First-principles data

Formula, Space group, Method, Result
Hg₃VS₂F₆, C2/m, r2SCAN+U+rVV10, nearest-neighbour bond length d(V–F) 1.80 Å; nearest-neighbour bond length d(Hg–S) 2.37 Å
FrTiBr₃, C2/m, r2SCAN+U+rVV10, nearest-neighbour bond length d(Ti–Br) 2.70 Å; nearest-neighbour bond length d(Fr–Br) 3.82 Å
Cr2PdC, R3m, r2SCAN, nearest-neighbour bond length d(Cr–C) 2.00 Å; nearest-neighbour bond length d(Cr–Pd) 2.71 Å
HfPt2Ag, P4/mmm, r2SCAN, nearest-neighbour bond length d(Hf–Pt) 2.82 Å; nearest-neighbour bond length d(Pt–Ag) 2.83 Å
Li₃Sr₂PaSe₆, C2/m, r2SCAN+rVV10, nearest-neighbour bond length d(Li–Se) 2.66 Å; nearest-neighbour bond length d(Pa–Se) 2.78 Å; nearest-neighbour bond length d(Sr–Se) 3.05 Å
Y₂PdPt₄Al₃, P4̄m2, r2SCAN, nearest-neighbour bond length d(Pt–Al) 2.42 Å; nearest-neighbour bond length d(Pd–Pt) 2.68 Å; nearest-neighbour bond length d(Y–Pt) 3.00 Å
Al₂SbSe₄, P4/nnc, r2SCAN+rVV10, nearest-neighbour bond length d(Al–Se) 2.40 Å; nearest-neighbour bond length d(Sb–Se) 2.90 Å
Ti₄NiIr₃, I4/mmm, r2SCAN, nearest-neighbour bond length d(Ti–Ir) 2.66 Å; nearest-neighbour bond length d(Ti–Ni) 2.66 Å
CoPd₃In₂Se₆, P3̄m1, r2SCAN, nearest-neighbour bond length d(Co–Se) 2.43 Å; nearest-neighbour bond length d(Pd–Se) 2.48 Å; nearest-neighbour bond length d(Pd–In) 2.84 Å
La₃Ni₇Si₄, C2/m, r2SCAN, nearest-neighbour bond length d(Ni–Si) 2.30 Å; nearest-neighbour bond length d(La–Ni) 2.89 Å
TlPu₂F₈, C2/m, r2SCAN+U, nearest-neighbour bond length d(Pu–F) 2.30 Å; nearest-neighbour bond length d(Tl–F) 2.87 Å
Mn2PtTe6, P-31m, r2SCAN+rVV10, nearest-neighbour bond length d(Pt–Te) 2.70 Å; nearest-neighbour bond length d(Mn–Te) 2.73 Å
YGaSi, P3m1, r2SCAN, nearest-neighbour bond length d(Ga–Si) 2.38 Å; nearest-neighbour bond length d(Y–Ga) 3.01 Å
cadmium tellurate (CdTeO₄), P2/c, r2SCAN, nearest-neighbour bond length d(Te–O) 1.84 Å; nearest-neighbour bond length d(Cd–O) 2.20 Å
Li2ScPuSe4, P2/m, r2SCAN, nearest-neighbour bond length d(Sc–Se) 2.73 Å; nearest-neighbour bond length d(Li–Se) 2.77 Å; nearest-neighbour bond length d(Pu–Se) 2.88 Å
MgMnSe₂, R3̄m, r2SCAN, nearest-neighbour bond length d(Mn–Se) 2.73 Å; nearest-neighbour bond length d(Mg–Se) 2.74 Å
Y₂In₃Sn₃, Pmmm, r2SCAN, nearest-neighbour spacing d(In–In) 3.25 Å; nearest-neighbour bond length d(Y–Sn) 3.25 Å; nearest-neighbour bond length d(In–Sn) 3.26 Å
FeIr2Pt, I-4m2, r2SCAN, nearest-neighbour bond length d(Fe–Ir) 2.71 Å; nearest-neighbour bond length d(Fe–Pt) 2.71 Å; nearest-neighbour spacing d(Ir–Ir) 2.71 Å
MoCr₂PtN, P4/mmm, r2SCAN, nearest-neighbour bond length d(Cr–N) 1.97 Å; nearest-neighbour bond length d(Mo–N) 2.03 Å; nearest-neighbour bond length d(Mo–Pt) 2.79 Å
ZrTiPt, Amm2, r2SCAN, nearest-neighbour spacing d(Ti–Ti) 2.56 Å; nearest-neighbour bond length d(Ti–Pt) 2.60 Å; nearest-neighbour bond length d(Zr–Pt) 2.93 Å
V₁₀Ga₆C, P3̄1m, r2SCAN, nearest-neighbour bond length d(V–C) 2.07 Å; nearest-neighbour spacing d(V–V) 2.44 Å; nearest-neighbour bond length d(V–Ga) 2.53 Å
Pt₃GaB, P2₁/m, r2SCAN, nearest-neighbour bond length d(Pt–B) 2.10 Å; nearest-neighbour bond length d(Pt–Ga) 2.49 Å
MnPd₃Ge₂, Pnma, r2SCAN, nearest-neighbour bond length d(Pd–Ge) 2.48 Å; nearest-neighbour bond length d(Mn–Ge) 2.70 Å
SiS, Cmc21, r2SCAN+rVV10, nearest-neighbour bond length d(Si–S) 2.15 Å
Zr₆VRh₅, Immm, r2SCAN, nearest-neighbour bond length d(Zr–Rh) 2.72 Å; nearest-neighbour bond length d(Zr–V) 2.87 Å
W₂TeSe₃, P3m1, r2SCAN+rVV10, nearest-neighbour bond length d(W–Se) 2.53 Å; nearest-neighbour bond length d(W–Te) 2.70 Å
LiRuO₄, Cmcm, r2SCAN, nearest-neighbour bond length d(Ru–O) 1.71 Å; nearest-neighbour bond length d(Li–O) 2.07 Å
KTl₂MnBr₆, P1̄, r2SCAN+U+rVV10, nearest-neighbour bond length d(Mn–Br) 2.47 Å; nearest-neighbour bond length d(K–Br) 3.16 Å; nearest-neighbour bond length d(Tl–Br) 3.26 Å
Cs3Rb(SeO3)2, P-3m1, r2SCAN+rVV10, nearest-neighbour bond length d(Se–O) 1.70 Å; nearest-neighbour bond length d(Rb–O) 2.78 Å; nearest-neighbour bond length d(Cs–O) 3.07 Å
Cs2NpF7, C2/c, r2SCAN+U, nearest-neighbour bond length d(Np–F) 2.11 Å; nearest-neighbour bond length d(Cs–F) 2.95 Å
BaCaAg₂Zn₂, P3̄m1, r2SCAN, nearest-neighbour bond length d(Ag–Zn) 2.69 Å; nearest-neighbour bond length d(Ca–Zn) 3.14 Å; nearest-neighbour bond length d(Ba–Ag) 3.63 Å
Rb6Sn3Cl14, P3, r2SCAN+rVV10, nearest-neighbour bond length d(Sn–Cl) 2.46 Å; nearest-neighbour bond length d(Rb–Cl) 3.07 Å